First-principles data

Compound  Space group  Functional  Net moment [μB/atom]
BaCaCu  P2$_1$/m, no. 11  r²SCAN  0.00